Simulation summary

Bi2S2Se in Pnnm, No. 58 by PBEsol (remark: doubtful) → hole effective mass (harmonic mean over directions) 0.219 m_0